With HSE06 + Boltzmann transport with a constant mean free path, we obtain for Rh6Sn4B (space group P63/mmc) (r2SCAN structure) (remark: not checked against measurements) an orbital magnetoresistance with the field perpendicular to the current (three-axis average, field × mean free path = 100 T nm) of 1.1 %, an orbital magnetoresistance with the field perpendicular to the current (three-axis average, field × mean free path = 1000 T nm) of 43 %, a longitudinal Lorentz-force magnetoresistance Δρ/ρ_0 (three-axis mean, B × mean free path = 100 T nm) of 0.43 % and a longitudinal Lorentz-force magnetoresistance Δρ/ρ_0 (three-axis mean, B × mean free path = 1000 T nm) of 14 %. With r2SCAN + SOC + Boltzmann transport with a constant mean free path, we obtain for YRe4Si2 (space group P42/mnm) (r2SCAN structure) (remark: not checked against measurements) an orbital magnetoresistance with the field perpendicular to the current (three-axis average, field × mean free path = 100 T nm) of 1.6 %, an orbital magnetoresistance with the field perpendicular to the current (three-axis average, field × mean free path = 1000 T nm) of 56 %, a longitudinal Lorentz-force magnetoresistance Δρ/ρ_0 (three-axis mean, B × mean free path = 100 T nm) of 0.48 % and a longitudinal Lorentz-force magnetoresistance Δρ/ρ_0 (three-axis mean, B × mean free path = 1000 T nm) of 15 %. Calculations on B33 PdZr (r2SCAN-optimized geometry with lattice parameters a < c < b) with HSE06 + Boltzmann transport with a constant mean free path (remark: not checked against measurements; the lattice has imaginary phonons at 295 K in one or more functionals) yield an orbital magnetoresistance with the field perpendicular to the current (three-axis average, field × mean free path = 100 T nm) of 0.99 %, an orbital magnetoresistance with the field perpendicular to the current (three-axis average, field × mean free path = 1000 T nm) of 32 %, a longitudinal Lorentz-force magnetoresistance Δρ/ρ_0 (three-axis mean, B × mean free path = 100 T nm) of 0.52 % and a longitudinal Lorentz-force magnetoresistance Δρ/ρ_0 (three-axis mean, B × mean free path = 1000 T nm) of 15 %. With LAK + Boltzmann transport with a constant mean free path, we obtain for Zr3As2 (space group Pnma) (r2SCAN structure, axes b < c < a) (remark: not checked against measurements) an orbital magnetoresistance with the field perpendicular to the current (three-axis average, field × mean free path = 100 T nm) of 5.2 %, an orbital magnetoresistance with the field perpendicular to the current (three-axis average, field × mean free path = 1000 T nm) of 100 %, a longitudinal Lorentz-force magnetoresistance Δρ/ρ_0 (three-axis mean, B × mean free path = 100 T nm) of 2.3 % and a longitudinal Lorentz-force magnetoresistance Δρ/ρ_0 (three-axis mean, B × mean free path = 1000 T nm) of 29 %.